clean Si(111)-2×2 with adatoms, band of the symmetric Si-H stretch of SiH3 bonded to Si (one mode per cell) at the reacting site after the step Si2H6(g) → Si2H5* + H* (at an adatom and the nearest rest atom (bare Si and bare Si)), 1.5 nm² cell by rev-vdW-DF2 (remark: the product may have lower forms) → harmonic normal-mode frequency 2117 cm⁻¹
amorphous SiO$_2$ surface model (OH coverage = 4.1 nm⁻²), band of the bend of CH bonded to two C and Hf (the 2nd highest in wavenumber of 6 such; one mode per cell) at the reacting site after the step O-H* + O-Hf(C5H5)(NMe2)2* → (O)2Hf(C5H5)(NMe2)* + HNMe2 (earlier: HfCp(NMe2)3 binds at O-H and loses NMe2 as HNMe2), 1.5 nm² cell by r2SCAN+rVV10 (remark: such values missed their lab check in r2SCAN+rVV10; one small patch, and a learned potential made the glass; the product may have lower forms) → harmonic normal-mode frequency 1282 cm⁻¹, harmonic vibrational frequency upon H-to-D isotopic substitution 1006 cm⁻¹